At the r2SCAN meta-GGA level, tetragonal CaLaRh4Ge4 (No. 123) shows an imaginary dielectric function ε2 (interband only) at 0.5 eV of 35, an imaginary dielectric function ε2 (interband only) at 0.75 eV of 26, an imaginary dielectric function ε2 (interband only) at 1 eV of 27, an imaginary dielectric function ε2 (interband only) at 1.25 eV of 26, an imaginary dielectric function ε2 (interband only) at 1.5 eV of 19 and an imaginary dielectric function ε2 (interband only) at 2 eV of 14.

At the r2SCAN meta-GGA level, La3Si2O (C2/c) shows an imaginary dielectric function ε2 (interband only) at 3 eV of 11 and an imaginary dielectric function ε2 (interband only) at 5 eV of 6.0.

According to r2SCAN meta-GGA, monoclinic Y3Al4Sn2 (No. 12) has an imaginary dielectric function ε2 (interband only) at 3 eV of 15 and an imaginary dielectric function ε2 (interband only) at 5 eV of 7.6.

According to r2SCAN meta-GGA, tetragonal PtAg2Au9 (No. 123) has an imaginary dielectric function ε2 (interband only) at 0.5 eV of 65, an imaginary dielectric function ε2 (interband only) at 0.75 eV of 32, an imaginary dielectric function ε2 (interband only) at 1 eV of 13, an imaginary dielectric function ε2 (interband only) at 1.25 eV of 8.4, an imaginary dielectric function ε2 (interband only) at 1.5 eV of 7.9 and an imaginary dielectric function ε2 (interband only) at 2 eV of 7.6.

At the r2SCAN meta-GGA level, TiNiGe (Pnma) shows an imaginary dielectric function ε2 (interband only) at 0.5 eV of 38, an imaginary dielectric function ε2 (interband only) at 0.75 eV of 48, an imaginary dielectric function ε2 (interband only) at 1 eV of 47, an imaginary dielectric function ε2 (interband only) at 1.25 eV of 34, an imaginary dielectric function ε2 (interband only) at 1.5 eV of 27 and an imaginary dielectric function ε2 (interband only) at 2 eV of 24.

According to r2SCAN meta-GGA, monoclinic Y3Al2Ge4 (No. 12) has an imaginary dielectric function ε2 (interband only) at 3 eV of 17 and an imaginary dielectric function ε2 (interband only) at 5 eV of 10.

According to r2SCAN meta-GGA, VNi2Rh (Pmmn) has an imaginary dielectric function ε2 (interband only) at 3 eV of 22 and an imaginary dielectric function ε2 (interband only) at 5 eV of 7.2.

According to r2SCAN meta-GGA, tetragonal Ba2CaCu2 (No. 127) has an imaginary dielectric function ε2 (interband only) at 0.5 eV of 70, an imaginary dielectric function ε2 (interband only) at 0.75 eV of 47, an imaginary dielectric function ε2 (interband only) at 1 eV of 36, an imaginary dielectric function ε2 (interband only) at 1.25 eV of 22, an imaginary dielectric function ε2 (interband only) at 1.5 eV of 17 and an imaginary dielectric function ε2 (interband only) at 2 eV of 8.3.

At the r2SCAN meta-GGA level, orthorhombic Sc6SbS4 (No. 63) shows an imaginary dielectric function ε2 (interband only) at 3 eV of 3.7 and an imaginary dielectric function ε2 (interband only) at 5 eV of 6.0.

According to r2SCAN meta-GGA, tetragonal LaMn2Si2 (No. 139) has an imaginary dielectric function ε2 (interband only) at 0.5 eV of 14, an imaginary dielectric function ε2 (interband only) at 0.75 eV of 23, an imaginary dielectric function ε2 (interband only) at 1 eV of 16, an imaginary dielectric function ε2 (interband only) at 1.25 eV of 19, an imaginary dielectric function ε2 (interband only) at 1.5 eV of 18 and an imaginary dielectric function ε2 (interband only) at 2 eV of 22.

According to r2SCAN meta-GGA, rhombohedral ordered Sr0.75Ca0.25Si2 (No. 155) has an imaginary dielectric function ε2 (interband only) at 0.5 eV of 3.6, an imaginary dielectric function ε2 (interband only) at 0.75 eV of 3.9, an imaginary dielectric function ε2 (interband only) at 1 eV of 4.4, an imaginary dielectric function ε2 (interband only) at 1.25 eV of 4.3, an imaginary dielectric function ε2 (interband only) at 1.5 eV of 12 and an imaginary dielectric function ε2 (interband only) at 2 eV of 25.

At the r2SCAN meta-GGA level, tetragonal Y2Ni4InSn3 (No. 115) shows an imaginary dielectric function ε2 (interband only) at 3 eV of 10 and an imaginary dielectric function ε2 (interband only) at 5 eV of 8.6.

At the r2SCAN meta-GGA level, tetragonal CuAg4Au4 (No. 139) shows an imaginary dielectric function ε2 (interband only) at 0.5 eV of 91, an imaginary dielectric function ε2 (interband only) at 0.75 eV of 25, an imaginary dielectric function ε2 (interband only) at 1 eV of 10, an imaginary dielectric function ε2 (interband only) at 1.25 eV of 5.0, an imaginary dielectric function ε2 (interband only) at 1.5 eV of 2.9 and an imaginary dielectric function ε2 (interband only) at 2 eV of 1.8.

At the r2SCAN meta-GGA level, cubic Bi4Pd6O19 (No. 197) shows an imaginary dielectric function ε2 (interband only) at 3 eV of 10 and an imaginary dielectric function ε2 (interband only) at 5 eV of 8.1.

At the r2SCAN meta-GGA level, tetragonal La3Pd2Cu (No. 123) shows an imaginary dielectric function ε2 (interband only) at 0.5 eV of 78, an imaginary dielectric function ε2 (interband only) at 0.75 eV of 23, an imaginary dielectric function ε2 (interband only) at 1 eV of 11, an imaginary dielectric function ε2 (interband only) at 1.25 eV of 7.3, an imaginary dielectric function ε2 (interband only) at 1.5 eV of 9.0 and an imaginary dielectric function ε2 (interband only) at 2 eV of 16.

At the r2SCAN meta-GGA level, tetragonal La2Ag3ZnSn4 (No. 115) shows an imaginary dielectric function ε2 (interband only) at 0.5 eV of 29, an imaginary dielectric function ε2 (interband only) at 0.75 eV of 32, an imaginary dielectric function ε2 (interband only) at 1 eV of 23, an imaginary dielectric function ε2 (interband only) at 1.25 eV of 26, an imaginary dielectric function ε2 (interband only) at 1.5 eV of 25 and an imaginary dielectric function ε2 (interband only) at 2 eV of 23.

According to r2SCAN meta-GGA, orthorhombic Cu3Ag (No. 74) has an imaginary dielectric function ε2 (interband only) at 3 eV of 6.0 and an imaginary dielectric function ε2 (interband only) at 5 eV of 5.1.

At the r2SCAN meta-GGA level, rhombohedral Y4Ir3Ag (No. 166) shows an imaginary dielectric function ε2 (interband only) at 0.5 eV of 43, an imaginary dielectric function ε2 (interband only) at 0.75 eV of 62, an imaginary dielectric function ε2 (interband only) at 1 eV of 47, an imaginary dielectric function ε2 (interband only) at 1.25 eV of 31, an imaginary dielectric function ε2 (interband only) at 1.5 eV of 18 and an imaginary dielectric function ε2 (interband only) at 2 eV of 12.

According to r2SCAN meta-GGA, Sc4CuC2Bi (P-6m2) has an imaginary dielectric function ε2 (interband only) at 0.5 eV of 36, an imaginary dielectric function ε2 (interband only) at 0.75 eV of 25, an imaginary dielectric function ε2 (interband only) at 1 eV of 18, an imaginary dielectric function ε2 (interband only) at 1.25 eV of 18, an imaginary dielectric function ε2 (interband only) at 1.5 eV of 9.7 and an imaginary dielectric function ε2 (interband only) at 2 eV of 15.

At the r2SCAN meta-GGA level, tetragonal Ni5ZnTe (No. 123) shows an imaginary dielectric function ε2 (interband only) at 3 eV of 9.4 and an imaginary dielectric function ε2 (interband only) at 5 eV of 7.1.

At the r2SCAN meta-GGA level, trigonal YHfCu2Sn2 (No. 164) shows an imaginary dielectric function ε2 (interband only) at 3 eV of 13 and an imaginary dielectric function ε2 (interband only) at 5 eV of 11.

At the r2SCAN meta-GGA level, LaZrTaIr2 (I-4m2) shows an imaginary dielectric function ε2 (interband only) at 3 eV of 11 and an imaginary dielectric function ε2 (interband only) at 5 eV of 13.

At the r2SCAN meta-GGA level, trigonal Zr4In2CP (No. 164) shows an imaginary dielectric function ε2 (interband only) at 0.5 eV of 32, an imaginary dielectric function ε2 (interband only) at 0.75 eV of 33, an imaginary dielectric function ε2 (interband only) at 1 eV of 30, an imaginary dielectric function ε2 (interband only) at 1.25 eV of 28, an imaginary dielectric function ε2 (interband only) at 1.5 eV of 26 and an imaginary dielectric function ε2 (interband only) at 2 eV of 18.

According to r2SCAN meta-GGA, Am3Si4 (Immm) has an imaginary dielectric function ε2 (interband only) at 3 eV of 12 and an imaginary dielectric function ε2 (interband only) at 5 eV of 10.